DFT results

We ran DFT-r2SCAN on Sr3ZnRu2O9 (space group P21/c) and found that its average volume per atom is 12 Å^3/atom.